Q: What does HSE06+D3(BJ) give for a sheet of GeSeTe (Pmm2) (1 layer) (remark: doubtful: it includes the strain energy of another functional's geometry)?
A: The E_form is 0.07 eV per atom.

Task: estimate the DFT-PBEsol result for a (100) film of AuCu2In4 (about 11 Å thick (on the ordered crystal's own axes), with Ag for the outermost In) (remark: doubtful).
Answer: mean density of states in a window of roughly ±0.2 eV centred on EF 0.446 states/eV per atom

Task: estimate the PBEsol+DMFT result for CrCo3 (I4/mmm).
Answer: largest persistent d-electron local moment in the paramagnet 0.469 μB, max. instantaneous d moment 2.070 μB and mass enhancement m*/m 1.638

Task: estimate the DFT (LDA) result for the (11-20) surface of LiVSe2 (R3m) (13.4 Å film).
Answer: IP 4.78 eV

Q: What does DFT-PBEsol give for neutral V_N in dititanium nitride (P-3m1) (27-atom cell)?
A: The mean density of states in a window of roughly ±0.4 eV centred on EF is 0.838 states/eV per atom.

Q: What does PET-OMat-S (machine-learned potential) give for Bi_Te (5-fold site) in FeCr2Te4 (C2/m) (1 in 16)?
A: The energy of substitution is 0.92 eV.

Task: estimate the DFT (LDA) result for the (110) surface of Sc2RuIr (Fm-3m) (4.5 Å film).
Answer: work function Φ 4.43 eV

Q: What does mBJ give for BaTiP2O8 (P-3)?
A: The hole eff. mass (directional harmonic avg.) is 3.923 m_e.

Task: estimate the optB88-vdW result for Ta_Sc in Mg2ScZn (I4/mmm) (1 in 10).
Answer: mean density of states in a window of roughly ±0.4 eV centred on EF 0.509 states/eV per atom

Q: What does MS-B86bl give for the (001) zirconium(IV) sulfide surface (Fd-3m) (12.9 Å film)?
A: The electron affinity (EA) is 5.03 eV.

Task: estimate the DFT-r2SCAN result for a neutral Si interstitial in Hf2RuSi2 (P4/mbm) (30-atom cell).
Answer: mean density of states in a window of roughly ±0.4 eV centred on EF 0.359 states/eV per atom

Task: estimate the DFT-r2SCAN result for Ga16Al8As4BiSb19 (P3m1).
Answer: unit cell dimension a 8.614 Å and lattice parameter c 21.05 Å

Task: estimate the DFT-r2SCAN result for Sc2GaAl2N5 (R-3m).
Answer: calculated largest energy gap near the Fermi level 1.611 eV and calculated energy of the lowest unoccupied state relative to the highest occupied state 1.611 eV

Task: estimate the DFT-r2SCAN result for monoclinic FeAsO4 (P21/c) (remark: not the ground state).
Answer: calculated largest energy gap near the Fermi level 1.761 eV and calculated energy of the lowest unoccupied state relative to the highest occupied state 1.761 eV

Task: estimate the DFT-r2SCAN result for Zr_V in VCuAl (P4/nmm) (1 in 8).
Answer: mean density of states in a window of roughly ±0.4 eV centred on EF 0.543 states/eV per atom

Task: estimate the r²SCAN+D3(BJ) result for Se_S in HfSnS2Te2 (P-3m1) (1 in 8).
Answer: energy of substitution 0.17 eV

Q: What does DFT-r2SCAN give for Au_Fe in FeIr3 (Pm-3m) (1 in 8) (remark: doubtful)?
A: The energy of substitution is 2.05 eV.

Task: estimate the DFT-r2SCAN result for the (110) surface of Zr2Co3Si4 (Cmce) (9.6 Å film).
Answer: mean density of states in a window of roughly ±0.2 eV centred on EF 0.651 states/eV per atom

Task: estimate the vdW-DF2 result for the (001) chromium dibromide surface (P42/mnm) (9.4 Å film) (remark: doubtful: it includes the strain energy of another functional's geometry).
Answer: surface formation energy 0.51 J/m^2

Task: estimate the DFT-PBEsol result for S_O in nickel rhodite (I41/amd) (1 in 16).
Answer: mean density of states in a window of roughly ±0.4 eV centred on EF 0.620 states/eV per atom, near-EF spin polarization -55.12 %, net spin magnetic moment per cell 7.974 μB and largest on-site spin moment 1.302 μB

Q: What does DFT-HSE06 give for a slab cut parallel to the (010) plane of Zr3Pt3ZnAl2 (about 12 Å thick ({10-10} on the underlying hexagonal axes), with Cu for the outermost Pt)?
A: The mean density of states in a window of roughly ±0.2 eV centred on EF is 0.475 states/eV per atom.

Task: estimate the vdW-DF2 result for the (100) SrAu2SnS4 surface (I222) (16.2 Å film) (remark: doubtful: it includes the strain energy of another functional's geometry).
Answer: surface formation energy 0.46 J/m^2

Q: What does MS0 give for neutral Mn_Ag in AgMnBr3 (C2/m) (30-atom cell, from the pure elements) (remark: doubtful: it includes the strain energy of another functional's geometry)?
A: The energy of formation is 0.45 eV.

Task: estimate the DFT-r2SCAN result for ordered AlAs0.8Sb0.2 (Cm).
Answer: unit cell dimension a 7.069 Å, b-axis lattice constant 20.44 Å and lattice parameter c 4.083 Å